(11-20) NiAs-type chromium(II) telluride surface (P6₃/mmc), d_slab = 6.1 Å | PBEsol | magnetic moment 1.82 μB per atom